First-principles data

SrIr2 (Fd-3m) | DFT-r2SCAN | net magnetic moment 0.16 μB per atom
ordered Ba0.5Sr0.5O2 (100) surface (C2/m) | DFT-r2SCAN | semilocal ionisation energy 4.79 eV | semilocal electron affinity 1.85 eV